The reaction SiH2Cl2(g) → SiHCl2* + H* (dissociative adsorption) at the two atoms of one dimer (bare Si and bare Si) on clean Si(001)-2×1, strained by −1.5% in its plane (2.29 nm² cell) was studied in r²SCAN+rVV10 (remark: this method missed its lab check on barriers), where its Ea from the adsorbed state equals 0.23 eV, its saddle-point energy relative to the separated reactants equals -0.23 eV, its Ea,rev equals 2.13 eV and its energetic span δE, max(Ej − Ei) with state j after state i equals 0.23 eV.
The reaction O-H* + SiH2(NHtBu)2 → O-SiH2(NHtBu)* + tBuNH2 (first ligand exchange) on α-cristobalite SiO2(101) with single silanols (one OH per surface Si) at 4.9 per nm² (1.63 nm² cell) was studied in ωB97M-V//r²SCAN+rVV10 (remark: r2SCAN+rVV10 missed its lab check on barriers), where its Ea from the adsorbed state equals 0.39 eV, its saddle-point energy relative to the separated reactants equals -0.73 eV, its Ea,rev (from adsorbed products) equals 0.96 eV and its overall activation energy, largest rise from any state to a later one, with desorption included equals 0.52 eV.
The reaction Mo(NtBu)2(NMe2)* + H2 → MoH(NtBu)2* + HNMe2 on amorphous Si3N4 with 4.3 NH2 and 4.3 NH per nm², carrying the product of N-H* + Mo(NtBu)2(NMe2)2 → N-Mo(NtBu)2(NMe2)* + HNMe2 (2.33 nm² cell) was studied in ωB97M-V//r²SCAN+rVV10 (remark: not checked against measurements; its edge-sharing tetrahedra may be unusually reactive; one patch of a glass that a learned potential made; the adsorbed and transition states count from slightly different forms of the surface; the reference surface relaxed to a lower form; the slab has a lower form), where its activation barrier relative to the adsorbed state equals 1.50 eV.
Within r²SCAN+rVV10, the reaction SiCl2(g) + Cl* → SiCl3* (insertion in a surface bond) at a surface Si atom on Cl-covered Si(001)-2×1, with one C atom just under the site (2.36 nm² cell) (remark: not checked against measurements) is found to have an Ea from the adsorbed state of 0.29 eV, a saddle-point energy relative to the separated reactants of -0.02 eV, an Ea,rev of 1.36 eV and an energetic span δE, max(Ej − Ei) with state j after state i of 0.29 eV.
Within r²SCAN+rVV10, the etch step *Ti + *OH + HBr(g) → *Ti-Br + H2O(g) (HBr turning OH into H2O; once the site has reacted with 1 HBr) on clean (101) face of anatase-phase TiO2 (1.16 nm² cell) (remark: not checked against measurements; the barrier may be largely the molecule's release from another site) is found to have an Ea (from the adsorbed state) of 0.58 eV, a relative TS energy (separated reactants = 0) of -0.19 eV, an Ea,rev (from adsorbed products) of 0.55 eV and an overall activation energy (maximum energy rise from any state to any later state, desorption included) of 0.85 eV.
The reaction O-H* + InMe3 → O-InMe2* + CH4 (InMe3 = trimethylindium) on amorphous HfO2 with 6.7 OH/nm² (1.19 nm² cell) was studied in optB88-vdW//r²SCAN+rVV10 (remark: r2SCAN+rVV10 missed its lab check on barriers; one patch of a glass that a learned potential made), where its activation barrier relative to the adsorbed state equals 0.42 eV and its ETS − E(separated reactants) equals -0.74 eV.
The reaction SiH2* → Si* + H2(g) (elimination from an adsorbed fragment; the group's H leaves with one of its own H atoms) bridging neighbouring atoms of two dimers in one row (Ge and Ge) on otherwise H-covered Ge(001)-2×1 (2.56 nm² cell) was studied in HSE06-D3(BJ)//r²SCAN+rVV10 (remark: not checked against measurements), where its barrier height equals 1.99 eV and its Ea,rev (from adsorbed products) equals 0.76 eV.
Within ωB97M-V//r²SCAN+rVV10, the reaction NH2* + aniline → NHPh* + NH3 (surface group's replacement) on GaN(10-10) surface with every top-layer Ga capped by one NH2 and every top-layer N capped by one H (0.99 nm² cell) (remark: not checked against measurements) is found to have an Ea from the adsorbed state of 1.49 eV, a saddle-point energy relative to the separated reactants of 0.76 eV, an Ea,rev (from adsorbed products) of 1.47 eV and an overall activation energy, largest rise from any state to a later one, with desorption included of 1.49 eV.
The reaction SnH4(g) → SnH3* + H* (dissociative adsorption) at the two atoms of one dimer (bare Ge and bare Ge) on clean (001) surface of silicon with 2×1 periodicity (2.36 nm² cell) was studied in rev-vdW-DF2//r²SCAN+rVV10 (remark: r2SCAN+rVV10 missed its lab check on barriers), where its Ea from the adsorbed state equals 0.22 eV, its saddle-point energy relative to the separated reactants equals -0.29 eV and its Ea,rev equals 1.41 eV.
The reaction [CH3S]* + MoCl5 → Cl* + [CH3S]MoCl4* at a full inhibitor layer of methanethiol (bound by MeSH → CH3S* + ½ H2; 8.1 per nm²) on pristine W(110) (1.48 nm² cell) was studied in optB88-vdW//r²SCAN+rVV10 (remark: not checked against measurements; a lower path may exist; from a constrained structure, not a true saddle; the adsorbed precursor is ionized, so this holds only at about one per cell), where its activation barrier relative to the adsorbed state equals 3.04 eV.
Within RPBE//r²SCAN+rVV10, the reaction NH2* + H* → NH3(g) (recombinative desorption) at two neighbouring top atoms (Sc-NH2 and Ga-H) on otherwise H-terminated GaN(0001) (H on three top atoms in four, 1.05 nm² cell) (remark: r2SCAN+rVV10 missed its lab check on barriers; the surface rearranged as it relaxed) is found to have a barrier height of 1.87 eV, an Ea,rev (from adsorbed products) of 0.72 eV and an overall activation energy, largest rise from any state to a later one, with desorption included of 2.19 eV.
Within r²SCAN+rVV10, the etch step *ReO3 + *Cl → ReO3Cl(g) (the Re is an adatom, and takes Cl from the terrace) on Re(0001) with a terrace Cl coverage of 3.8 nm⁻² (1.05 nm² cell) (remark: not checked against measurements; a higher saddle may lie on the way; other bonds change too) is found to have an activation energy barrier of 1.63 eV, a reverse activation barrier relative to the adsorbed products of 1.43 eV and an overall energy barrier, desorption included (largest energy rise from any state to any later state) of 4.33 eV.
The reaction O-H* + O-WF5* → (O)2WF4* + HF (later ligand exchange; following O-H* + WF6 → O-WF5* + HF; the grafted W is bonded to one O and one OH of the surface) on amorphous InGaZnO4 with 6.9 OH per nm² (1.16 nm² cell) was studied in rev-vdW-DF2//r²SCAN+rVV10 (remark: r2SCAN+rVV10 missed its lab check on barriers; one patch of a glass that a learned potential made), where its barrier height equals 0.81 eV and its Ea,rev (from adsorbed products) equals 0.81 eV.
The reaction [C4H9O3P]H* + RuCp2 → [C4H9O3P]Ru(C5H5)* + CpH (RuCp2 = bis(cyclopentadienyl)ruthenium) at a full inhibitor layer of butylphosphonic acid (bound by BuPO3H2 → PC4H10O3* + ½ H2; 5.6 per nm²) on bare (100) face of TiN (1.78 nm² cell) was studied in optB88-vdW//r²SCAN+rVV10 (remark: not checked against measurements; from a constrained structure, not a true saddle; its electronic state is in doubt), where its activation barrier relative to the adsorbed state equals 9.12 eV.
The reaction aniline → NHPh* + H* (by N-H scission, on the surface's metal atoms) on Ru(0001) with a (2×2) overlayer of 0.25 ML O in hcp hollow sites (1.01 nm² cell) was studied in rev-vdW-DF2//r²SCAN+rVV10 (remark: r2SCAN+rVV10 missed its lab check on barriers), where its activation barrier relative to the adsorbed state equals 1.41 eV and its ETS − E(separated reactants) equals -0.13 eV.
The reaction MoCl5 → MoCl4* + Cl* at a full inhibitor layer of 3-hexyne (bound by hexyne → C6H9* + ½ H2; 3.4 per nm²) on pristine Co(0001) (1.47 nm² cell) was studied in optB88-vdW//r²SCAN+rVV10 (remark: not checked against measurements; from a constrained structure, not a true saddle; the adsorbed precursor is ionized, so this holds only at about one per cell), where its activation barrier relative to the adsorbed state equals 0.45 eV.
The reaction Ru(PhEt)(Et-chd·H)* + H2 → RuH(PhEt)(Et-chd·H)* + H* (with that H on an atom that held the fragment) on a-Al2O3 with 7.2 OH groups per nm² after chemisorption of Ru(PhEt)(Et-chd) at a surface O-H site to form O-Ru(PhEt)(Et-chd·H)* (1.11 nm² cell) was studied in HSE06-D3(BJ)//r²SCAN+rVV10 (remark: not checked against measurements; a lower path may exist; one patch of a glass that a learned potential made; the adsorbed and transition states count from slightly different forms of the surface; the reference surface relaxed to a lower form; the slab has a lower form; the surface rearranged as it relaxed), where its activation barrier relative to the adsorbed state equals 0.80 eV.
Within r²SCAN+rVV10, the etch step *AlBr + *Br → AlBr2(g) (the Al is an adatom, and takes Br from the terrace) on Al(111) with a terrace Br coverage of 0.9 nm⁻² (1.10 nm² cell) (remark: not checked against measurements; the saddle may be that of another motion) is found to have an activation energy barrier of 0.05 eV and a reverse activation barrier relative to the adsorbed products of 0.36 eV.
The reaction C6H6N* + H2 → aniline + H* at a full inhibitor layer of aniline (bound by aniline + OH* → C6H6N* + H2O; 2.3 per nm²) on hydroxylated monoclinic ZrO2(-111) with 4.5 bridging OH nm⁻² (1.33 nm² cell) was studied in optB88-vdW//r²SCAN+rVV10 (remark: r2SCAN+rVV10 missed its lab check on layers' densities and losses), where its activation barrier relative to the adsorbed state equals 0.94 eV, its ETS − E(separated reactants) equals 0.83 eV, its reaction energy with the products still adsorbed, referenced to the separated reactants equals 0.58 eV, its reaction energy between isolated reactants and isolated products equals 1.87 eV and its ΔE_des (gaseous product) equals 1.29 eV.
The reaction Si-O + HBr → Si-Br + H-O of one molecule with one Si-O bond in methylated silica glass (SiCOH) with equal numbers of methyl groups and Si atoms (simulation cell Si22C22O33H66) (at the bond with the lowest transition state found) was studied in r²SCAN on r²SCAN+rVV10 geometries (remark: barely checked against measurements; the glass is a bond-switching model; probably about 0.2 eV too low, to judge by coupled cluster on molecules), where its Ea (from the molecule's lowest state next to the bond) equals 1.27 eV.